First-principles data

Q: What does r2SCAN+rVV10 give for R-3m Bi2Te2Se(0001) on R-3m Bi2Se3(0001)?
A: The interface separation energy is 0.305 J/m^2, the d_min (film–substrate) is 3.77 Å and the interfacial dipole energy is -0.159 eV.

Q: What does r2SCAN+rVV10 give for Fm-3m LaS(100) on Fm-3m SrS(100) (remark: this method failed a lab check: work of separation)?
A: The interface separation energy is 1.35 J/m^2.

Task: estimate the r2SCAN+rVV10 result for Au(111) (Fm-3m) deposited on NbSb2(001) (C2/m).
Answer: interface separation energy 2.41 J/m^2, d_min (film–substrate) 2.70 Å and work function difference (Au minus NbSb2) 1.55 eV

Q: What does r2SCAN+rVV10 give for RbAgO(100) (I4/mmm) deposited on CoAl2O4(111) (Fd-3m)?
A: The interface separation energy is 0.900 J/m^2, the d_min (film–substrate) is 1.88 Å and the interfacial dipole energy is -2.09 eV.

Q: What does r2SCAN+rVV10 give for Pnma PdGe(111) on P6/mmm NbB2(0001)?
A: The interface separation energy is 4.10 J/m^2, the d_min (film–substrate) is 2.55 Å and the work function difference (PdGe minus NbB2) is 0.108 eV.

Task: estimate the r2SCAN+rVV10 result for SrF2(110) (Fm-3m) deposited on Y2Ti2O7(110) (Fd-3m).
Answer: interface separation energy 0.808 J/m^2, d_min (film–substrate) 2.17 Å and interfacial dipole energy -0.857 eV

Q: What does r2SCAN+rVV10 give for BN(100) (F-43m) deposited on GeAsSe(001) (Pnna)?
A: The interface separation energy is 0.370 J/m^2, the d_min (film–substrate) is 2.61 Å and the interfacial dipole energy is 0.900 eV.

Task: estimate the r2SCAN+rVV10 result for NaCl(110) (Fm-3m) deposited on CaSnO3(100) (Pnma), lattice match 2.
Answer: interface separation energy 0.970 J/m^2, d_min (film–substrate) 2.14 Å and interfacial dipole energy -1.53 eV

Task: estimate the r2SCAN+rVV10 result for MgI2(0001) (P-3m1) deposited on K2PtCl4(100) (P4/mmm).
Answer: interface separation energy 0.162 J/m^2, d_min (film–substrate) 3.54 Å and interfacial dipole energy 0.436 eV

Q: What does r2SCAN+rVV10 give for Au(110) (Fm-3m) deposited on BiScO3(010) (Cc) (remark: this method failed a lab check: work of separation)?
A: The interface separation energy is 1.04 J/m^2.

Q: What does r2SCAN+rVV10 give for KCl(110) (Fm-3m) deposited on AcOCl(001) (P4/nmm), lattice match 2?
A: The interface separation energy is 0.364 J/m^2, the d_min (film–substrate) is 3.13 Å and the interfacial dipole energy is -1.14 eV.

Task: estimate the r2SCAN+rVV10 result for Y2C(10-14) (R-3m) deposited on YP(100) (Fm-3m), lattice match 2.
Answer: interface separation energy 1.29 J/m^2, d_min (film–substrate) 2.76 Å and work function difference (Y2C minus YP) -1.12 eV

Task: estimate the r2SCAN+rVV10 result for FeF2(110) (P4_2/mnm) deposited on MnF2(110) (P4_2/mnm).
Answer: interface separation energy 1.47 J/m^2, d_min (film–substrate) 1.98 Å and interfacial dipole energy -0.415 eV

Q: What does r2SCAN+rVV10 give for Amm2 KNbO3(010) on P4mm BaTiO3(110), fit 2?
A: The interface separation energy is 2.69 J/m^2, the d_min (film–substrate) is 2.06 Å and the interfacial dipole energy is 0.440 eV.

Q: What does r2SCAN+rVV10 give for LaAlO3(11-20) (R-3c) deposited on Au2O3(010) (Fdd2)?
A: The interface separation energy is 2.40 J/m^2, the d_min (film–substrate) is 1.98 Å and the interfacial dipole energy is -0.647 eV.

Task: estimate the r2SCAN+rVV10 result for SrCl2(111) (Fm-3m) deposited on InGaZnO4(11-20) (R3m).
Answer: interface separation energy 0.483 J/m^2, d_min (film–substrate) 2.38 Å and interfacial dipole energy 0.525 eV

Q: What does r2SCAN+rVV10 give for R-3m CdCl2(0001) on R-3m Ge4As2Te7(0001)?
A: The interface separation energy is 0.200 J/m^2, the d_min (film–substrate) is 3.64 Å and the interfacial dipole energy is -0.0445 eV.

Q: What does r2SCAN+rVV10 give for TiB(001) (Pnma) deposited on AlSb(110) (F-43m), lattice match 2 (remark: this method failed a lab check: work of separation)?
A: The interface separation energy is 2.54 J/m^2.

Task: estimate the r2SCAN+rVV10 result for BaNbO3(111) (Pm-3m) deposited on GaF3(0001) (R-3c), lattice match 2 (remark: this method failed a lab check: work of separation).
Answer: interface separation energy 3.60 J/m^2

Q: What does r2SCAN+rVV10 give for KCl(110) (Fm-3m) deposited on RbTmS2(10-14) (R-3m)?
A: The interface separation energy is 0.330 J/m^2, the d_min (film–substrate) is 2.89 Å and the interfacial dipole energy is -0.379 eV.

Task: estimate the r2SCAN+rVV10 result for Ba2CaWO6(110) (I4/m) deposited on Ga2O3(100) (C2/m).
Answer: interface separation energy 1.51 J/m^2, d_min (film–substrate) 2.03 Å and interfacial dipole energy -1.69 eV

Task: estimate the r2SCAN+rVV10 result for Ti2AlC(0001) (P6_3/mmc) deposited on AlGaN2(010) (Pmc2_1) [wurtzite (10-10)] (remark: this method failed a lab check: work of separation).
Answer: interface separation energy 4.10 J/m^2

Q: What does r2SCAN+rVV10 give for PdCoO2(0001) (R-3m) deposited on ZnS(111)B (F-43m), lattice match 2 (remark: this method failed a lab check: work of separation)?
A: The interface separation energy is 2.76 J/m^2.

Q: What does r2SCAN+rVV10 give for NiSb(0001) (P6_3/mmc) deposited on MgBr2(0001) (P-3m1) (remark: this method failed a lab check: work of separation)?
A: The interface separation energy is 0.631 J/m^2.